| Formula | Space group | System | Method | Aluminum-27 nuclear quadrupole coupling eQV_zz/h [MHz] | Spin density integrated over the atom's Voronoi cell [electrons] |
|---|---|---|---|---|---|
| α-Al2O3 | R-3c | N-for-O substitution neighboring a Hf-for-Al substitution, charge -1, spin 1/2, about C1 symmetry, nucleus: Al with 6 O at 1.85 to 2.00 Å, 3.46 Å from the atom with the most spin | DD-PBE0 on HSE06 geometries | -6.19 | 0.005 |